r²SCAN gives orthorhombic VNi$_{5}$Ir$_{6}$ (Immm, No. 71) a states at the Fermi level per eV per atom of its element (V 3d) of 0.66, a states at the Fermi level per eV per atom of its element (Ni 3d) of 0.86 and a states at the Fermi level per eV per atom of its element (Ir 5d) of 0.89.

r²SCAN gives Ba3HfIr2O9 (P63/mmc) a states at the Fermi level per eV per atom of its element (Ba 5d) of 0.004, a states at the Fermi level per eV per atom of its element (Hf 5d) of 0.012, a states at the Fermi level per eV per atom of its element (Ir 5d) of 0.20 and a states at the Fermi level per eV per atom of its element (O 2p) of 0.038.